Simulation summary

- bare C54-TiSi2(001), MoO2Cl2 adsorbed on a full inhibitor layer of pyridine (bound by pyridine → C5H4N* + H*; 3.8 per nm²), less one molecule per cell,, 1.57 nm² cell: r2SCAN+rVV10 (remark: the slab has a lower form) minimum Mo(molecule)–N(inhibitor) distance 2.31 Å, minimum Mo(molecule)–C(inhibitor) distance 2.22 Å, shortest distance from the molecule's O to the surface's Ti 1.90 Å, height of the precursor Mo atom above the topmost heavy atom of the undisturbed layer -0.9 Å, net Bader charge of the adsorbed molecule -0.94 e
- bare TiN(100) slab, MoO2Cl2 adsorbed on a full inhibitor layer of 1,2,4-triazole (bound by triazole → C2H2N3* + ½ H2; 5.6 per nm²), 1.78 nm² supercell: r2SCAN+rVV10 minimum Mo(molecule)–N(inhibitor) distance 2.31 Å, height of the precursor Mo atom above the topmost heavy atom of the undisturbed layer 2.1 Å, net Bader charge of the adsorbed molecule -0.11 e